Calculated properties

Compound, Symmetry, System, Theory, Remark, Highest phonon wavenumber at q = 0 (without LO–TO splitting) [cm⁻¹]
Nb₅Ni, Cmmm, -1% biaxial strain in the (001) plane, DFT (r2SCAN), without LO-TO splitting, 250